Q: What does SevenNet-l3i5 (machine-learned potential) give for BaAg₂VSe₄ [I222]?
A: The volume is 28 A^3/atom.

Q: What does DFT-PBEsol give for NbVB2 [I41md]?
A: The volume is 10 A^3/atom.

Q: What does DFT-r2SCAN give for In₃GaP₂Sb₂ [Amm2]?
A: The volume is 29 A^3/atom.

Task: estimate the DFT-PBEsol result for Sc3InCr2O12 [Amm2].
Answer: volume 12 A^3/atom

Q: What does MEAM (force field) give for MnFe₃Co₂ [Cmmm]?
A: The volume is 12 A^3/atom.

Q: What does DFT-PBEsol give for Ti₄Ag₃ [I4/mmm]?
A: The volume is 17 A^3/atom.

Q: What does DFT-HSE06 give for CaPdGa₂Si [C2]?
A: The volume is 18 A^3/atom.

Q: What does DFT-PBEsol give for MgZn2-type ScTc₂?
A: The volume is 16 A^3/atom.